| Formula | Symmetry | System | Method | Remark | Result |
|---|---|---|---|---|---|
| CoSi<sub>2</sub>(111) without adsorbates, its outer trilayer consisting of one Co plane between two Si planes | - | surface Si atom (bonded to 3 Co and 3 Si, and to Cl of the adsorbate; 0.1 Å below the adsorbate-free surface's top heavy atom) beside reacted AlMe2Cl (split into CH3AlCl (on Co and Si) and CH3 (on Si)), coverage 0.91 per nm² | RPBE ΔSCF on r2SCAN+rVV10 geometries | its lab check passed, but had no case like this; other products may be lower | core-level Si 2p3/2 binding energy (from the Fermi level, calibrated to one measured line) 99.56 eV; core-level Si 2p3/2 binding-energy shift (relative to the substrate's own line) 0.07 eV |
| reaction N2H4* → 2 NH2* on Ru(0001) precovered with 1.3 (EtCp) per nm² | - | 1.59 nm² cell | optB88-vdW//rev-vdW-DF2 | the same calculation in rev-vdW-DF2 missed its lab check on clean surfaces' barriers; any barrier to entering the layer is left out | energy of the transition state relative to the gas-phase reactant -1.15 eV |
| 4H-SiC | P6<sub>3</sub>mc, #186 | boron interstitial, in its lowest form at each charge | DD-r2SCAN | not checked against measurements | relaxation volume (charge +1, Fermi level at the valence band top) 2.6 Å³; relaxation volume (charge +1, Fermi level at the conduction band bottom) 3.1 Å³; slope of the formation energy with tensile biaxial strain in the (001) plane (charge +1, Fermi level at the valence band top) -2 meV/%; slope of the formation energy with tensile strain under uniaxial stress along [100] (charge +1, Fermi level at the valence band top) -1 meV/% |
| Ge | - | platinum on a lattice site, net spin 1 μB at charge -1 and 0 μB at charge -2 | r²SCAN | the spin is unsure; one charge would lose its carrier to a band; such barriers missed their lab check, and real ones can be far lower | classical capture barrier from the configuration-coordinate curves (electron capture at charge -1) 0.16 eV; Marcus capture barrier (electron capture at charge -1) 0.14 eV; Marcus capture barrier (hole capture at charge -2) 1.25 eV |